DFT results

compound, symmetry, system, theory, remark, result
cubic germanium, Fd-3m, "Ge-site C impurity at the 30-degree Shockley partial dislocation, Burgers vector 1/6⟨112⟩, line along ⟨110⟩, glide plane (111), core structure: glide set, with its core atoms paired along the line, one defect per 16.1 Å of line", r²SCAN, this method missed its lab check in Si, binding energy to the dislocation in charge state 0 (positive = attractive) 0.57 eV
hexagonal carborundum, P63mc, "Al_Si at the C-core 30° Shockley partial in the basal plane, 4H polytype, Burgers vector 1/3⟨1-100⟩, line along ⟨11-20⟩, glide plane (0001), core structure: glide set, with its core atoms paired along the line, one defect per 12.3 Å of line", dielectric-dependent r2SCAN hybrid on r2SCAN geometries, the same calculation in r2SCAN missed its lab check in Si, binding energy to the dislocation in charge state -1 (positive = attractive) 0.39 eV
Si, Fd-3m, "As on Si's site at the Lomer edge dislocation, Burgers vector 1/2⟨110⟩, line along ⟨110⟩, glide plane (001), core structure: 5/7 ring, one defect per 15.4 Å of line", r²SCAN, this method missed its lab check; the crystal between the cell's cores is strongly sheared, binding energy to the dislocation in charge state +1 (positive = attractive) 0.32 eV
cubic gallium monoarsenide, F-43m, "substitutional Fe on the Ga site at the As-core 90° Shockley partial, Burgers vector 1/6⟨112⟩, line along ⟨110⟩, glide plane (111), core structure: glide set, with the double-period reconstruction, one defect per 16.0 Å of line", HSE06 on r2SCAN geometries, "the same calculation in r2SCAN missed its lab check in Si; includes the potential of a charged line, which depends on the cell", binding energy to the dislocation in charge state -1 (positive = attractive) 0.76 eV
cubic molybdenum, Im-3m, "Mo-site V impurity at the mixed dislocation (b = 1/2⟨111⟩, character angle 71°), b = 1/2⟨111⟩, ξ ∥ ⟨111⟩, (110) glide plane, defect repeated periodically every 8.1 Å along the line", RPBE on PBEsol geometries, the same calculation in r2SCAN missed its lab check in other metals, binding energy to the dislocation (positive = attractive) 0.27 eV
cubic wolfram, Im-3m, "single W vacancy at the (1/2)a⟨111⟩ screw dislocation, Burgers vector b = 1/2⟨111⟩, ξ = ⟨111⟩, linear defect density of 1 per 8.2 Å", RPBE on PBEsol geometries, the same calculation in r2SCAN missed its lab check, binding energy to the dislocation (positive = attractive) 0.87 eV
Ti, P63/mmc, "Mn on Ti's site at the prismatic ⟨a⟩ edge dislocation, Burgers vector 1/3⟨11-20⟩, line along [0001], glide plane (1-100), one defect per 9.2 Å of line", RPBE on PBEsol geometries, the same calculation in r2SCAN missed its lab check in other metals, binding energy to the dislocation (positive = attractive) 0.71 eV
Ru, P63/mmc, "Mg on Ru's site at the prismatic ⟨a⟩ edge dislocation, Burgers vector 1/3⟨11-20⟩, line along [0001], glide plane (1-100), one defect per 8.5 Å of line", r2SCAN on PBEsol geometries, this method missed its lab check in other metals, binding energy to the dislocation (positive = attractive) 1.88 eV
Ta, Im-3m, "Rh on Ta's site at the 1/2⟨111⟩ screw dislocation, Burgers vector 1/2⟨111⟩, line along ⟨111⟩, one defect per 8.5 Å of line", r2SCAN on PBEsol geometries, "this method missed its lab check; only the best place tried, as it's hardly bound or is repelled", binding energy to the dislocation (positive = attractive) -0.05 eV
Rh, Fm-3m, "Zr on Rh's site at the 1/2⟨110⟩ 60° dislocation, Burgers vector 1/2⟨110⟩, line along ⟨110⟩, glide plane (111), one defect per 8.0 Å of line", r2SCAN on PBEsol geometries, this method missed its lab check in other metals, binding energy to the dislocation (positive = attractive) 0.76 eV
Cu, Fm-3m, "Hf on Cu's site at the 1/2⟨110⟩ 60° dislocation, Burgers vector 1/2⟨110⟩, line along ⟨110⟩, glide plane (111), one defect per 7.6 Å of line", GGA-PBEsol, the same calculation in r2SCAN missed its lab check, binding energy to the dislocation (positive = attractive) 0.50 eV
C, Fd-3m, "Sn on C's site at the perfect 60° dislocation, Burgers vector 1/2⟨110⟩, line along ⟨110⟩, glide plane (111), core structure: glide set, with a 5/7 ring and its core atoms paired along the line, one defect per 10.1 Å of line", r²SCAN, this method missed its lab check in Si, "Eb to the dislocation (Eb > 0 attractive), EF − E_VBM = 0.06 eV 7.87 eV; Eb to the dislocation (Eb > 0 attractive), EF − E_VBM = 3.38 eV 8.85 eV"
cubic aluminium, Fm-3m, "magnesium replacing aluminum at the 60-degree (1/2)⟨110⟩ dislocation, b = 1/2⟨110⟩, ξ ∥ ⟨110⟩, (111) glide plane, defect repeated periodically every 8.5 Å along the line", r2SCAN on PBEsol geometries, this method missed its lab check, binding energy to the dislocation (positive = attractive) 0.21 eV
GaN, P63mc, "In on Ga's site at the threading mixed (a+c) dislocation, Burgers vector 1/3⟨11-23⟩, line along [0001], glide plane (1-100), lowest core structure found, one defect per 10.4 Å of line", r²SCAN, this method missed its lab check in Si; may not be converged with the cell's size, binding energy to the dislocation in charge state 0 (positive = attractive) 1.13 eV
cubic iridium, Fm-3m, "Ar_Ir at the 1/2⟨110⟩ edge dislocation, b = 1/2⟨110⟩, ξ ∥ ⟨112⟩, (111) glide plane, defect repeated periodically every 9.4 Å along the line", RPBE on PBEsol geometries, "the same calculation in r2SCAN missed its lab check in other metals; the core shifts or is rebuilt, so it depends on the defects' spacing", binding energy to the dislocation (positive = attractive) 3.27 eV
AlN, P63mc, "Ga on Al's site at the threading edge (a-type) dislocation, Burgers vector 1/3⟨11-20⟩, line along [0001], glide plane (1-100), core structure: 4 ring, one defect per 10.0 Å of line", HSE06 on r2SCAN geometries, "the same calculation in r2SCAN missed its lab check in Si; the clean core has a lower form, which was corrected for; the core shifts or is rebuilt, so it depends on the defects' spacing", binding energy to the dislocation in charge state 0 (positive = attractive) 0.40 eV
Nb, Im-3m, "Zn on Nb's site at the 1/2⟨111⟩ edge dislocation, Burgers vector 1/2⟨111⟩, line along ⟨112⟩, glide plane (110), one defect per 8.0 Å of line", r2SCAN on PBEsol geometries, this method missed its lab check in other metals, binding energy to the dislocation (positive = attractive) 0.44 eV